First-principles data

Sr6Sn2NF (Fm-3m) by r²SCAN+rVV10 shifted to the HSE06 gap -> direct-transition absorption coefficient α(589 nm) 28 per μm, photovoltaic efficiency limit of a 0.5 μm film from direct optical transitions 5.9 %
Ac2Pa2O7 (Fd-3m) by r²SCAN shifted to the HSE06 gap -> direct-transition absorption coefficient α(589 nm) 4.6 per μm, photovoltaic efficiency limit of a 0.5 μm film from direct optical transitions 29.2 %
pyrite-type ZnSe2 (Pa-3) by r²SCAN shifted to the HSE06 gap -> direct-transition absorption coefficient α(589 nm) 0.33 per μm, photovoltaic efficiency limit of a 0.5 μm film from direct optical transitions 14.8 %
Rb2AgAsCl6 (Fm-3m) by r²SCAN+rVV10 shifted to the HSE06 gap -> direct-transition absorption coefficient α(589 nm) 0.00 per μm, photovoltaic efficiency limit of a 0.5 μm film from direct optical transitions 1.5 %
manganese iron sulfide (Mn3FeS4) (P-43m) by r²SCAN shifted to the HSE06 gap -> direct-transition absorption coefficient α(589 nm) 0.00 per μm, photovoltaic efficiency limit of a 0.5 μm film from direct optical transitions 8.1 %
cubic BAs (F-43m) by r²SCAN shifted to the HSE06 gap -> direct-transition absorption coefficient α(589 nm) 0.00 per μm, photovoltaic efficiency limit of a 0.5 μm film from direct optical transitions 0.0 %
Ca6ThTe8 (Fm-3m) by r²SCAN+rVV10 shifted to the HSE06 gap -> direct-transition absorption coefficient α(589 nm) 0.00 per μm, photovoltaic efficiency limit of a 0.5 μm film from direct optical transitions 11.1 %